First-principles data

Crystal; Space group; Case; Functional; Result
rhombohedral ordered Hf0.5Ti0.5N; R3m; -; DFT-PBEsol; ΔE_f -1.58 eV atom⁻¹
NiAg2Cu4; I4mm; at 8 GPa; PET-OMat-S (machine-learned potential); V/N 12.6 Å³/atom